Calculated properties

AgF6RbZr [P312, no. 149] | DFT-r2SCAN | V/N 20 Å³/atom
Y2ZrN3 [P-3m1] | DFT-HSE06 (remark: without LO-TO splitting) | highest-frequency Γ mode without LO–TO splitting 520 cm⁻¹
BiF2O2Y [P-4m2, no. 115] | TM | V/N 14 Å³/atom
tantalum phosphide [I41md, no. 109], (001) biaxial strain, ε = +0.8% | MACE-MPA-0 (machine-learned potential) | V/N 16 Å³/atom